When Cd<sub>2</sub>HgZnS<sub>4</sub> (P-4m2) is calculated with r2SCAN meta-GGA, the mass density is 5.361 g/cm^3, the average nearest-neighbor distance ⟨d<sub>NN</sub>⟩ is 2.475 Å, the lattice parameter a is 4.056 Å, the unit-cell parameter c is 11.65 Å and the ⟨d⟩ from the S site to its 4 NNs is 2.499 Å.
When VRuCoPt (Pmmm) is calculated with AM05, the calculated electronic band gap is 0.00 eV.
We ran BEEF-vdW on RbInO<sub>2</sub> (R-3m) (uniaxial strain ∥ [0001]: +1.5%) and found that its ΔE vs. the undeformed cell is 1.429 meV atom⁻¹ and its uniaxial stress σ (positive in tension) is 2.057 GPa.
When YCu (Pm-3m) is calculated with DFT-LDA, the atomic volume is 19.3 Å^3/atom.